PBEsol+D3(BJ) gives tetragonal RbKCaH4 [I4mm] (sheared by +5.4% between the [001] and [100] axes) a strain energy Es of 1.910 meV/atom and a shear stress σs of 0.602 GPa. HSE gives cubic Ba2RuInO6 [Fm-3m] (+1.5% biaxial strain in (111), no Poisson relaxation) (remark: not the ground state) a calculated energy band gap of 2.4 eV. GGA-PBEsol gives cubic BaSrAuAg [F-43m] a wavenumber of the lowest-lying optical phonon at the Brillouin zone centre (negative if imaginary) of 45.95 cm^-1, an e-ph coupling constant of 0.441 and an electron mean free path λ (300 K) of 5.883 nm. GGA-PBEsol predicts that hexagonal NbPdAl [P63/mmc] has a ρ(300 K) of 35 uOhm cm. r2SCAN-L predicts that tetragonal TiHf [P4/mmm] has a formation energy per atom of 0.1 eV/atom. GGA-PBEsol predicts that Ta5Pd2 [I4/mmm] (+2.4% biaxial strain in the (001) plane) has a mean density of states in a window of roughly ±0.2 eV centred on EF of 0.889 states/eV per atom, a strain energy Es of 16.30 meV/atom and an average of the two in-plane principal stresses (tension taken as positive) of 5.877 GPa. rVV10 gives hexagonal SnCdSe2 [P63mc] a formation energy per atom of -0.3 eV/atom. r²SCAN gives bixbyite In2O3 (+2.4% biaxial strain in (001), no Poisson relaxation) (remark: doubtful: two programs disagree under PBEsol) a strain energy Es of 16.89 meV/atom.